DFT results

amorphous InGaZnO4 (cooled at 3 K/ps), O atom (bonded to 1 In and 2 Ga; 2.59 Å from the defect) at interstitial H (charge +1; as a hydroxyl; nearest metals Zn at 2.3 Å, Ga at 2.4 Å, In at 2.5 Å, In at 2.8 Å and Zn at 3.0 Å) by HSE06 on r2SCAN geometries (remark: such values missed their lab check; a learned potential made the glass; includes a lasting rearrangement of the glass) → oxygen-17 quadrupolar coupling C_Q 5.97 MHz